Crystal; Space group; System; Theory; Remark; Surface energy [J/m2]
Pd₃Au₃Cu₂; Immm, #71; (100) surface, 5.9 Å thick film; DFT-r2SCAN; -; 1.58
Zr2Ti3N5; Immm; (010) surface, 6.6 Å film; DFT-PBEsol; -; 1.50
Na₂SrO₂; P3̄m1, #164; (112̄0) surface, 9.4 Å thick film; r2SCAN+D3(BJ)-ATM; -; 1.09
FrMnBr₃; P6₃/mmc, #194; (101̄0) surface, 6.6 Å thick film; r2SCAN+rVV10; "not the ground state; doubtful: it includes the strain energy of another functional's geometry"; 0.18
RuNi₂Cu₂; R3̄m, #166; (0001) surface, 10.2 Å thick film; DFT-PBEsol; -; 1.63
Pd₂AuCu₃; P4/mmm, #123; (110) surface, 8.6 Å thick film; r2SCAN+rVV10; -; 1.77
wurtzite AlP; P6₃mc, #186; (112̄0) surface, 11.6 Å thick film; revTPSS; doubtful: it includes the strain energy of another functional's geometry; 0.84
NbNi₂; Cmcm, #63; (110) surface, 7.7 Å thick film; DFT (LDA); doubtful: it includes the strain energy of another functional's geometry; 2.82
V₂CrMn; Fm3̄m, #225; (110) surface, 6.1 Å thick film; DFT-HSE06; doubtful: it includes the strain energy of another functional's geometry; 3.65
Li₃Ba₂NbN₄; C2/c, #15; (001) surface, 4.8 Å thick film; DFT-PBEsol; -; 0.79
Mo₄Cr₅; I4/mmm, #139; (110) surface, 12.6 Å thick film; HSEsol; doubtful: it includes the strain energy of another functional's geometry; 3.34
Zr₃MoC₂N₂; Cm, #8; (010) surface, 4.8 Å thick film; r2SCAN+SOC; doubtful: it includes the strain energy of another functional's geometry; 2.85